First-principles data

* Si(110), with one H on each top Si atom versus amorphous SiO2 with 4.1 OH per nm², initial uptake of SiH3Cl with no inhibitor, precursor at 10 Pa: transition-state theory on HSE06-D3(BJ)//r2SCAN+rVV10 (no better than guessing on published processes) (remark: r2SCAN+rVV10 missed its lab check on sticking probabilities; first steps on ideal surfaces, not a film's selectivity; one patch of a glass that a learned potential made; the limits are for a further step that takes 1 s or no time; the slab has a lower form; this approach missed its lab check on selectivity) lower limit of log10 of the uptake rate on H-terminated Si(110) over that on SiO2 (400 °C) -8.9, lower limit of log10 of the uptake rate on H-terminated Si(110) over that on SiO2 (500 °C) -7.6, lower limit of log10 of the uptake rate on H-terminated Si(110) over that on SiO2 (600 °C) -6.7, upper limit of log10 of the uptake rate on H-terminated Si(110) over that on SiO2 (400 °C) -7.4, upper limit of log10 of the uptake rate on H-terminated Si(110) over that on SiO2 (500 °C) -6.4, upper limit of log10 of the uptake rate on H-terminated Si(110) over that on SiO2 (600 °C) -5.6